DFT results

Crystal; Space group; Theory; Remark; Directional harmonic mean hole mass ⟨1/mh*⟩⁻¹ [m_e]
HfZrO4; No. 88; GLLB-SC; doubtful; 1.761